First-principles data

r2SCAN+rVV10 run on TiNb2Se2S4 (R3m) finished: first-neighbor distance r(Nb–S) = 2.49 Å, first-neighbor distance r(Ti–Se) = 2.54 Å
r2SCAN+rVV10 run on orthorhombic BaH2Br4 (Fdd2) finished: first-neighbor distance r(H–Br) = 1.57 Å, first-neighbor distance r(Ba–Br) = 3.22 Å
r2SCAN+rVV10 run on monoclinic SrPb5Br12 (C2/m) finished: first-neighbor distance r(Pb–Br) = 3.04 Å, first-neighbor distance r(Sr–Br) = 3.04 Å
r2SCAN run on monoclinic ordered Sc3Se0.5S1.5 (P2_1/m) finished: first-neighbor distance r(Sc–S) = 2.49 Å, first-neighbor distance r(Sc–Se) = 2.73 Å
r2SCAN run on RhAu2Sn4 (C2/m) finished: first-neighbor distance r(Rh–Sn) = 2.67 Å, first-neighbor distance r(Au–Sn) = 2.76 Å
r2SCAN+rVV10 run on monoclinic C4H5FO2 (P2_1/c) finished: first-neighbor distance r(H–O) = 0.99 Å, first-neighbor distance r(C–H) = 1.08 Å, first-neighbor distance r(C–O) = 1.21 Å, first-neighbor distance r(C–F) = 1.37 Å
r2SCAN+rVV10 run on monoclinic Tl3I2Cl (C2/c) finished: first-neighbor distance r(Tl–Cl) = 3.06 Å, first-neighbor distance r(Tl–I) = 3.43 Å
r2SCAN+rVV10 run on orthorhombic SrLaAuSe3 (Pnma) finished: first-neighbor distance r(Au–Se) = 2.58 Å, first-neighbor distance r(La–Se) = 3.01 Å, first-neighbor distance r(Sr–Se) = 3.13 Å
r2SCAN run on hexagonal CaPdO3 (P6_322) finished: first-neighbor distance r(Pd–O) = 2.01 Å, first-neighbor distance r(Ca–O) = 2.38 Å
r2SCAN run on monoclinic TiTaW3 (Cm) finished: W–W nearest-neighbor distance = 2.63 Å, first-neighbor distance r(Ti–W) = 2.68 Å, first-neighbor distance r(Ta–W) = 2.76 Å
r2SCAN run on tetragonal Y5ZnSe4 (I4/m) finished: first-neighbor distance r(Y–Zn) = 2.82 Å, first-neighbor distance r(Y–Se) = 2.88 Å
r2SCAN+rVV10 run on monoclinic Tl3UTe4 (P2/c) finished: first-neighbor distance r(U–Te) = 2.94 Å, first-neighbor distance r(Tl–Te) = 3.29 Å
r2SCAN run on tetragonal FeCo5 (P4/mmm) finished: Co–Co nearest-neighbor distance = 2.46 Å, Fe–Fe nearest-neighbor distance = 2.48 Å
r2SCAN run on hexagonal Ti4InGeC2 (P-6m2) finished: first-neighbor distance r(Ti–C) = 2.11 Å, first-neighbor distance r(Ti–Ge) = 2.75 Å, first-neighbor distance r(Ti–In) = 3.01 Å
r2SCAN run on tetragonal Ca6MgGa (I4/mmm) finished: first-neighbor distance r(Ca–Ga) = 3.28 Å, first-neighbor distance r(Ca–Mg) = 3.28 Å, Ca–Ca nearest-neighbor distance = 3.73 Å
r2SCAN run on BaNiSn (Pnma) finished: first-neighbor distance r(Ni–Sn) = 2.51 Å, first-neighbor distance r(Ba–Ni) = 3.08 Å